Simulation summary

HfTa3Nb2N6 in P3m1, neutral Nb vacancy (site 1 of 2), 48-atom cell by r2SCAN+SOC => electronic DOS in a window of about ±0.4 eV centered on the Fermi energy 0.264 states/eV per atom
orthorhombic K3Ag2F7 in Ccce, orthorhombic, neutral missing fluorine atom (v_{F}) (site 2 of 3), supercell of 24 atoms by vdW-DF-cx => electronic DOS in a window of about ±0.4 eV centered on the Fermi energy 0.262 states/eV per atom
orthorhombic CoSeBr in Pmmn, orthorhombic, neutral cobalt antisite on the selenium site (Co_{Se}), supercell of 24 atoms by DFT-LDA => electronic DOS in a window of about ±0.4 eV centered on the Fermi energy 0.762 states/eV per atom, spin polarization around the Fermi energy -11.19 %, M_tot per cell 2.69 μ_B, largest local magnetic moment (spin contribution) 1.625 μ_B
Y2Pt3AlSi4 in P-4m2, Sc substituting for Y, 1 in 8 by HLE17 => electronic DOS in a window of about ±0.4 eV centered on the Fermi energy 0.300 states/eV per atom
rhombohedral Y8Ge3TeSe4 in R-3m, rhombohedral by r2SCAN+rVV10 => electronic DOS in a window of about ±0.4 eV centered on the Fermi energy 0.239 states/eV per atom
tetragonal VNbMo2O10 in P4mm, tetragonal, neutral interstitial oxygen (O_{i}), supercell of 28 atoms by HSE => electronic DOS in a window of about ±0.4 eV centered on the Fermi energy 0.000 states/eV per atom, M_tot per cell 2 μ_B, largest local magnetic moment (spin contribution) 0.767 μ_B
hP12-tungsten diboride in P63/mmc, hexagonal, gallium at the tungsten position (Ga_{W}), 1 out of 16 by r2SCAN+rVV10 => electronic DOS in a window of about ±0.4 eV centered on the Fermi energy 0.260 states/eV per atom
trigonal Ga7AlN5P3 in P3m1, trigonal, oxygen at the nitrogen position (O_{N}) (site 5 of 5), 1 out of 15 by r2SCAN+D3(BJ) => electronic DOS in a window of about ±0.4 eV centered on the Fermi energy 0.061 states/eV per atom
tetragonal ordered LaNiGe0.5Si0.5 in P4mm, tetragonal, gallium at the silicon position (Ga_{Si}), 1 out of 4 by r²SCAN => electronic DOS in a window of about ±0.4 eV centered on the Fermi energy 0.722 states/eV per atom
monoclinic Nb5Ru in C2/m, monoclinic, tantalum at the niobium position (Ta_{Nb}) (site 1 of 3), 1 out of 20 by r²SCAN => electronic DOS in a window of about ±0.4 eV centered on the Fermi energy 0.808 states/eV per atom
Nb2WS4Se2, freestanding sheet by GFN1-xTB (tight binding) => electronic DOS in a window of about ±0.4 eV centered on the Fermi energy 0.863 states/eV per atom
tetragonal NiCu2In in P4/mmm, tetragonal, tin at the indium position (Sn_{In}), 1 out of 8 by GGA-PBEsol => electronic DOS in a window of about ±0.4 eV centered on the Fermi energy 0.454 states/eV per atom
FePd9Ag2 in P4/mmm, neutral Pd vacancy (site 2 of 4), 24-atom cell by r²SCAN => electronic DOS in a window of about ±0.4 eV centered on the Fermi energy 0.781 states/eV per atom, spin polarization around the Fermi energy -26.97 %, M_tot per cell 11.16 μ_B, largest local magnetic moment (spin contribution) 3.619 μ_B
rhombohedral BaPdAg2In4 in R-3m, rhombohedral, iron at the palladium position (Fe_{Pd}), 1 out of 4 by r²SCAN => electronic DOS in a window of about ±0.4 eV centered on the Fermi energy 0.392 states/eV per atom, spin polarization around the Fermi energy -1.53 %, largest local magnetic moment (spin contribution) 2.736 μ_B
tetragonal CaZn4Ge3 in P4/mmm, tetragonal, neutral missing calcium atom (v_{Ca}), supercell of 32 atoms by GGA-PBEsol => electronic DOS in a window of about ±0.4 eV centered on the Fermi energy 0.236 states/eV per atom
hexagonal VCo7 in P-6m2, hexagonal by GGA-PBEsol (remark: doubtful) => electronic DOS in a window of about ±0.4 eV centered on the Fermi energy 1.102 states/eV per atom, spin polarization around the Fermi energy -23.99 %, largest local magnetic moment (spin contribution) 1.492 μ_B